Calculated properties

| Crystal | System | Method | Remark | Result |
|---|---|---|---|---|
| gaseous SiFCl3 | name: trichlorofluorosilane | G0W0@ωB97X-D3(BJ)//ωB97X-D3(BJ) | - | EB of occupied level 7 (numbered from the HOMO, degenerate levels grouped) 17.1 eV; EB of occupied level 8 (numbered from the HOMO, degenerate levels grouped) 19.5 eV |
| gaseous BClI | name: chloroiodoboron | G0W0@ωB97X-D3(BJ)//ωB97X-D3(BJ) | not checked against measurements | EB of occupied level 7 (numbered from the HOMO, degenerate levels grouped) 14.0 eV; EB of occupied level 8 (numbered from the HOMO, degenerate levels grouped) 16.6 eV; EB of occupied level 9 (numbered from the HOMO, degenerate levels grouped) 17.0 eV; EB of occupied level 10 (numbered from the HOMO, degenerate levels grouped) 22.0 eV; EB of occupied level 11 (numbered from the HOMO, degenerate levels grouped) 26.6 eV |
| gaseous CrCp | name: (cyclopentadienyl)chromium | G0W0@ωB97X-D3(BJ)//ωB97X-D3(BJ) | not checked against measurements | EB of occupied level 7 (numbered from the HOMO, degenerate levels grouped) 12.6 eV; EB of occupied level 8 (numbered from the HOMO, degenerate levels grouped) 13.2 eV; EB of occupied level 9 (numbered from the HOMO, degenerate levels grouped) 17.0 eV; EB of occupied level 10 (numbered from the HOMO, degenerate levels grouped) 17.4 eV; EB of occupied level 11 (numbered from the HOMO, degenerate levels grouped) 21.8 eV; EB of occupied level 12 (numbered from the HOMO, degenerate levels grouped) 26.2 eV |
| gaseous BHBr | name: bromohydridoboron | G0W0@ωB97X-D3(BJ)//ωB97X-D3(BJ) | not checked against measurements | EB of occupied level 7 (numbered from the HOMO, degenerate levels grouped) 17.4 eV; EB of occupied level 8 (numbered from the HOMO, degenerate levels grouped) 25.2 eV |
| gaseous CHClI2 | name: chlorodiiodomethane | G0W0@ωB97X-D3(BJ)//ωB97X-D3(BJ) | - | EB of occupied level 7 (numbered from the HOMO, degenerate levels grouped) 14.6 eV; EB of occupied level 8 (numbered from the HOMO, degenerate levels grouped) 16.1 eV; EB of occupied level 9 (numbered from the HOMO, degenerate levels grouped) 19.9 eV |
| gaseous TiClBr3 | name: tribromochlorotitanium | G0W0@ωB97X-D3(BJ)//ωB97X-D3(BJ) | not checked against measurements | EB of occupied level 7 (numbered from the HOMO, degenerate levels grouped) 13.7 eV; EB of occupied level 8 (numbered from the HOMO, degenerate levels grouped) 24.4 eV; EB of occupied level 9 (numbered from the HOMO, degenerate levels grouped) 25.2 eV |
| gaseous MnBr2 | name: manganese dibromide | G0W0@ωB97X-D3(BJ)//ωB97X-D3(BJ) | not checked against measurements | EB of occupied level 7 (numbered from the HOMO, degenerate levels grouped) 12.8 eV; EB of occupied level 8 (numbered from the HOMO, degenerate levels grouped) 14.4 eV; EB of occupied level 9 (numbered from the HOMO, degenerate levels grouped) 14.4 eV; EB of occupied level 10 (numbered from the HOMO, degenerate levels grouped) 14.6 eV; EB of occupied level 11 (numbered from the HOMO, degenerate levels grouped) 23.6 eV |
| gaseous HfCp(NMe2)3 | name: (cyclopentadienyl)tris(dimethylamido)hafnium | G0W0@ωB97X-D3(BJ)//ωB97X-D3(BJ) | not checked against measurements | EB of occupied level 7 (numbered from the HOMO, degenerate levels grouped) 12.6 eV; EB of occupied level 8 (numbered from the HOMO, degenerate levels grouped) 13.3 eV; EB of occupied level 9 (numbered from the HOMO, degenerate levels grouped) 13.3 eV; EB of occupied level 10 (numbered from the HOMO, degenerate levels grouped) 13.7 eV; EB of occupied level 11 (numbered from the HOMO, degenerate levels grouped) 14.6 eV; EB of occupied level 12 (numbered from the HOMO, degenerate levels grouped) 15.0 eV |